Calculated properties

| Crystal | Symmetry | System | Method | Result |
|---|---|---|---|---|
| GaN | R3m, No. 160 | lattice parameters set to AlN values | r²SCAN | average nearest-neighbour interatomic distance 1.891 Å; Ga-site bond length averaged over the 4 nearest neighbours 1.892 Å |
| YCdCu | I4mm, No. 107 | lattice parameters set to YAgCu values | r²SCAN | average nearest-neighbour interatomic distance 2.859 Å; Cd-site bond length averaged over the 14 nearest neighbours 3.139 Å |
| TiRh4 | I4/mmm, No. 139 | lattice parameters set to CrRh4 values | r²SCAN | average nearest-neighbour interatomic distance 2.631 Å; Ti-site bond length averaged over the 12 nearest neighbours 2.647 Å |
| W4Ru3 | R3m, No. 160 | lattice parameters set to W4Mo3 values | r²SCAN | average nearest-neighbour interatomic distance 2.586 Å; Ru-site bond length averaged over the 8 nearest neighbours 2.780 Å |
| KNa2As | R3m, No. 160 | lattice parameters set to KNa2P values | r²SCAN | average nearest-neighbour interatomic distance 2.987 Å; As-site bond length averaged over the 10 nearest neighbours 3.196 Å |
| CaSr3Zn2 | P4mm, No. 99 | lattice parameters set to BaSr3Zn2 values | r²SCAN | average nearest-neighbour interatomic distance 3.377 Å; Ca-site bond length averaged over the 9 nearest neighbours 3.646 Å |
| Ca2NI | P6_3/mmc, No. 194 | under biaxial strain of +3% in the (10-10) plane, other dimensions fixed | r²SCAN | average nearest-neighbour interatomic distance 2.709 Å; shortest Ca nearest-neighbour distance 2.491 Å; longest Ca bond length in the first coordination shell 2.559 Å |
| Mg2WCu3 | P4/mmm, No. 123 | lattice parameters set to Mg2WRh3 values | r²SCAN | average nearest-neighbour interatomic distance 2.674 Å; Cu-site bond length averaged over the 12 nearest neighbours 2.768 Å |